Computed values

Crystal; Space group; System; Theory; Remark; Result
Zn3Ni4Mg; P4/mmm; constrained to the MgPd4Zn3 lattice; r2SCAN meta-GGA; -; "electronic DOS in a window of about ±0.2 eV centered on the Fermi energy 0.360 states/eV per atom; arithmetic mean of the Voigt and Reuss shear moduli 36.70 GPa; E_Hill 89.98 GPa; second-order elastic constant C11 101.2 GPa; second-order elastic constant C12 18.61 GPa; second-order elastic constant C13 45.03 GPa"
Cu5Ni4; I4/mmm; -; HSE06 hybrid DFT; -; "electronic DOS in a window of about ±0.2 eV centered on the Fermi energy 0.317 states/eV per atom; spin polarisation in the vicinity of the Fermi level -31.25 %; highest spin moment of any atom 0.851 μ_B"
L12 Pt3Sn; Pm-3m; +2% uniaxial strain along [111], other dimensions held; AM05; -; "electronic DOS in a window of about ±0.2 eV centered on the Fermi energy 0.311 states/eV per atom; mean carrier speed at the Fermi energy 3.004 10⁵ m/s; elastic strain energy 6.144 meV per atom; uniaxial tensile stress (negative in compression) 6.240 GPa"
NiTa7; I4/mmm; pressure: 3 GPa; MS-PBEl; -; electronic DOS in a window of about ±0.2 eV centered on the Fermi energy 0.713 states/eV per atom
LaWO4; Cmmm; -; GGA-PBEsol; -; "electronic DOS in a window of about ±0.2 eV centered on the Fermi energy 0.385 states/eV per atom; arithmetic mean of the Voigt and Reuss shear moduli 49.74 GPa; E_Hill 136.2 GPa; Poisson's ratio (Voigt–Reuss–Hill average) 0.369; polycrystalline longitudinal sound velocity 5.646 km s⁻¹; vt (polycrystal) 2.572 km s⁻¹"
Mn4Ni5; I4/mmm; -; r²SCAN+rVV10; not the ground state; "electronic DOS in a window of about ±0.2 eV centered on the Fermi energy 0.617 states/eV per atom; spin polarisation in the vicinity of the Fermi level -46.16 %; highest spin moment of any atom 3.677 μ_B"
Pt4S; P-421c; -; HSE06 hybrid DFT; -; electronic DOS in a window of about ±0.2 eV centered on the Fermi energy 0.230 states/eV per atom
Ni4MoHf5; P4/mmm; constrained to the Hf5MoRu4 lattice; r2SCAN meta-GGA; -; "electronic DOS in a window of about ±0.2 eV centered on the Fermi energy 0.908 states/eV per atom; arithmetic mean of the Voigt and Reuss shear moduli 42.24 GPa; E_Hill 114.2 GPa; second-order elastic constant C11 194.3 GPa; second-order elastic constant C12 107.0 GPa; second-order elastic constant C13 92.90 GPa"
Sn3Pd2; P-3m1; -; HSE06 hybrid DFT; -; electronic DOS in a window of about ±0.2 eV centered on the Fermi energy 0.353 states/eV per atom
Ti3Co2PtSi3; Cm; +3% uniaxial strain along [001]; DFT-LDA; -; electronic DOS in a window of about ±0.2 eV centered on the Fermi energy 0.738 states/eV per atom
SnO2; Fm-3m; constrained to the PbO2 lattice; TM; -; "electronic DOS in a window of about ±0.2 eV centered on the Fermi energy 0.306 states/eV per atom; mean carrier speed at the Fermi energy 1.605 10⁵ m/s"
Co2Ag2In3Sb3; P3m1; uniaxially strained by -1.2% along [1-100]; r2SCAN meta-GGA; -; "electronic DOS in a window of about ±0.2 eV centered on the Fermi energy 0.497 states/eV per atom; elastic strain energy 0.567 meV per atom; uniaxial tensile stress (negative in compression) -0.729 GPa"
Al3CuCo3W; P4mm; -; r²SCAN+rVV10; -; "electronic DOS in a window of about ±0.2 eV centered on the Fermi energy 0.738 states/eV per atom; spin polarisation in the vicinity of the Fermi level -35.86 %; highest spin moment of any atom 1.909 μ_B"
Cu4NiCd; P4/mmm; on the lattice of Pt4NiCd; MS-B86bl; -; electronic DOS in a window of about ±0.2 eV centered on the Fermi energy 0.467 states/eV per atom
SnPdSc; P-62m; uniaxially strained by +1% along [0001]; v2-sregTM; -; electronic DOS in a window of about ±0.2 eV centered on the Fermi energy 0.356 states/eV per atom
Sn2Cu2AuNi3; Amm2; uniaxially strained by +3% along [001]; r2SCAN meta-GGA; -; "electronic DOS in a window of about ±0.2 eV centered on the Fermi energy 0.530 states/eV per atom; elastic strain energy 3.750 meV per atom; uniaxial tensile stress (negative in compression) 2.938 GPa"